Within HSE06, ScGaO3 (P6_3/mmc) is found to have a computed band gap of 3.82 eV. Within PBEsol, HfTiIrAl8 (I4/mmm) is found to have a volume of 16.3 Å³ per atom. NbAu2Ag (P4/mmm) was studied in PBEsol (remark: without LO-TO splitting), where its top optical phonon equals 201 cm⁻¹. Experimentally, undoped ZnTiO3 (R-3) has a band gap of 3.1 eV. Silicon on the oxygen site (SiO) in ilmenite-type zinc metatitanate (1 of 24 replaced) was studied in r²SCAN0 (remark: doubtful: the cells may differ in a second way, such as a distortion that only some of them made, so their differences needn't come from the stated change), where its computed widest gap near the Fermi level equals 2.737 eV and its computed gap between filled and empty levels equals 2.737 eV. The (100) surface of Lu2Au2In (P4/mbm) (11.6 Å film) was studied in r²SCAN, where its surface energy equals 1.44 J/m². Within r²SCAN, a neutral Zn-on-Ni antisite in NiZnGa (P42/mmc) (24-atom cell) is found to have a density of states within about 0.4 eV of the Fermi level of 0.340 states/eV per atom. Within PBEsol, a neutral iron antisite on the silicon site (FeSi) in ZrFe10Si2 (C2/m) (26-atom supercell) (remark: doubtful: it relaxed to a cell whose proportions differ from the given one's by over 8%) is found to have a density of states within about 0.4 eV of the Fermi level of 1.074 states/eV per atom, a spin polarisation near the Fermi level of -3.26 %, a net spin moment of the cell of 36.5 μB and a largest spin moment on one atom of 2.152 μB. Sc2NbZn (P4/mmm) was studied in HSE03, where its density of states within about 0.2 eV of the Fermi level equals 0.614 states/eV per atom and its mean Fermi velocity equals 3.964 10⁵ m/s.